Crystal & Symmetry & experiment & Method & Result \\
\hline
orthorhombic Ag$_3$PTe$_4$ & Pmn2$_1$ & - & HSE06 & computed smallest valence-to-conduction band separation at the same k-point 0.64 eV \\
tetragonal Li$_2$InAlSe$_4$ & I$\bar{4}$ & - & HSE06 & computed smallest valence-to-conduction band separation at the same k-point 3.22 eV \\
rhombohedral ordered Ba$_{0.5}$Sr$_{0.5}$O & R$\bar{3}$m & - & HSE06 & computed smallest valence-to-conduction band separation at the same k-point 3.98 eV \\
Li2SiO3 & Cmc21 & density 2.52 g/cm³ & HSE06 & computed smallest valence-to-conduction band separation at the same k-point 7.49 eV; density ρ 2.54 g/cm^3; E$_{compound}$ − E$_{competing}$ phases -38 meV atom⁻¹ \\